Simulation summary

a-Ga-Zn-O (cation ratio Ga:Zn = 1:2), O atom (bonded to 2 Ga and 1 Zn; 2.75 Å from the defect) (the lower in shift of 2 such) at an O vacancy (charge +2; the missing O was bonded to 1 Ga and 2 Zn; nearest metals Zn at 2.1 Å, Ga at 2.5 Å, Zn at 2.5 Å, Ga at 2.6 Å and Ga at 3.7 Å)
functional: r²SCAN
remark: not checked against measurements; a learned potential made the glass; without the cell's charged background, about 0.2 eV higher per unit of positive charge; with the core hole its sign may differ
initial-state oxygen 1s core-electron binding energy minus its mean value in the film without defects: 0.07 eV
initial-state ΔBE(O 1s) vs. the same atom without the defect: 0.13 eV

bare Mo(110), MoO2Cl2 adsorbed on a full inhibitor layer of 3-hexyne (bound by hexyne → C6H9* + ½ H2; 3.3 per nm²), 1.54 nm² cell
functional: transition-state theory on optB88-vdW//r²SCAN+rVV10
remark: not checked against measurements; the adsorbed precursor is ionized, so this holds only at about one per cell; with estimated vibrations
activation energy for molecular desorption from the Arrhenius equation at 400 °C: 0.59 eV
log10 of the rate coefficient for molecular desorption in s⁻¹ at 250 °C: 10.7
log10 of the rate coefficient for molecular desorption in s⁻¹ at 400 °C: 12.0
log10 of the rate coefficient for molecular desorption in s⁻¹ at 550 °C: 12.8

NH2/OH/NH-terminated amorphous Si2N2O (1.7, 3.4 and 3.4 groups/nm², respectively), reaction O-H* + PH2(tBu) → O-PH(tBu)* + H2 (PH2(tBu) = (tert-butyl)phosphine), 1.18 nm² supercell
functional: HSE06-D3(BJ)//r²SCAN+rVV10
remark: r2SCAN+rVV10 missed its lab check on barriers; its edge-sharing tetrahedra may be unusually reactive; one patch of a glass that a learned potential made; the slab has a lower form
transition-state energy relative to the adsorbed state: 2.60 eV
E_TS relative to the separated reactants: 1.97 eV

4H-silicon carbide (P63mc, no. 186), nitrogen–nitrogen complex (N_i–N_i), 4H polytype, charge -1, spin 1/2, about C1 symmetry, nucleus: C with 4 Si at 1.83 to 1.96 Å, 2.3 Å from the atom with the most spin
functional: r²SCAN on HSE06 geometries
remark: this charge is never the stable one
∫(ρ↑ − ρ↓) dV over the atom's Voronoi cell: 0.120 electrons

gas-phase negative-ion formation process AuH + e⁻ → H⁻ + Au
functional: ωB97M-V//ωB97X-D3(BJ)
remark: not checked against measurements
thermochemical threshold at 0 K: 2.19 eV

hydroxylated α-Al2O3(0001), with 15.3 bridging OH per nm², gain peak (mostly the O-H stretch of hydrogen-bonded OH bonded to two Al and Hf) in the infrared difference spectrum (after less before, reacting groups only, field normal to the surface, 20 cm-1 line width) of the step O-H* + Hf(OMe)4 → O-Hf(OMe)3* + MeOH, 1.4 nm² cell
functional: r²SCAN+rVV10
remark: not checked against measurements; the product may have lower forms
IR intensity gain per cell, expressed as a single line of equal peak height: 1.8 km/mol

Si(100)-(2×1), with one H on each dimer atom, etch step H2O2(g) → H2O (near the surface, with no covalent bond to it) + O (on a further Si and a further Si), with the surface's Si-Si parted (the first reaction of H2O2 near the Si-Ge back bond of (*Ge)2(*GeH)SiH; Ge in place of three of the site's Si neighbours), 1.18 nm² cell
functional: transition-state theory on rev-vdW-DF2//r²SCAN+rVV10
remark: r2SCAN+rVV10 missed its lab check on barriers; another bond may react more easily
lg(r/s⁻¹) per free surface site at 25 °C, starting from the gas at a pressure of 1 Torr: -3.0
lg(r/s⁻¹) per free surface site at 250 °C, starting from the gas at a pressure of 1 Torr: -0.7
lg(r/s⁻¹) per free surface site at 600 °C, starting from the gas at a pressure of 1 Torr: 0.7
lg(k/s⁻¹) at 25 °C, reactant already adsorbed: 3.4
lg(k/s⁻¹) at 250 °C, reactant already adsorbed: 7.1
lg(k/s⁻¹) at 600 °C, reactant already adsorbed: 9.2

amorphous In-Ga-Zn oxide (In:Ga:Zn = 1:1:2), O atom (bonded to 1 In and 3 Zn at 1.95 to 2.16 Å), defect-free, quenched sample 6
functional: r²SCAN with semicore states
remark: such values missed their lab check; a learned potential made the glass
¹⁷O quadrupolar coupling constant C_Q: -2.40 MHz

orthorhombic molybdenum nickel boride (Immm, no. 71), r²SCAN geometry, a < b < c setting
functional: LAK + Boltzmann transport with a constant mean free path
remark: the same calculation in r2SCAN missed its lab check
ordinary Hall coefficient R_0 at 295 K in a weak field parallel to a (negative for electron-like carriers): 3.11 ×10⁻¹⁰ m³/C
low-field Hall coefficient R_0 for H ∥ b at T = 295 K: -4.95 ×10⁻¹⁰ m³/C
295 K low-field ordinary Hall coefficient (B along c, electrons negative, holes positive): 3.61 ×10⁻¹⁰ m³/C
direction-averaged initial slope dρ_H/dB of the ordinary Hall resistivity at 295 K (negative if electron-like): 0.590 ×10⁻¹⁰ m³/C

gaseous Rh(PF3)2, name: bis(trifluorophosphine)rhodium
functional: binary-encounter-Bethe (BEB) theory on Hartree-Fock orbitals with an ωB97M-V threshold
remark: not checked against measurements; its ionization threshold is unsure; Hartree-Fock's electronic state may differ from DFT's
ionization rate constant K_iz for Maxwellian electrons at T_e = 2 eV: 3.3e-16 m³/s
ionization rate constant K_iz for Maxwellian electrons at T_e = 3 eV: 2.3e-15 m³/s
ionization rate constant K_iz for Maxwellian electrons at T_e = 5 eV: 1.5e-14 m³/s
ionization rate constant K_iz for Maxwellian electrons at T_e = 10 eV: 8.1e-14 m³/s

gas-phase dissociative ionization e⁻ + SiF3(NEtMe) → SiF3⁺ + NEtMe + 2 e⁻
functional: CCSD(T)//ωB97X-D3(BJ)
remark: not checked against measurements
thermochemical threshold at 0 K: 13.66 eV

cubic PtAl (P213, no. 198), V_Pt-V_Al divacancy
functional: RPBE
remark: the same calculation in r2SCAN missed its lab check on diffusion in compounds
defect formation energy (effective), E_f^eff, for the on-stoichiometry crystal at 300 °C: 2.59 eV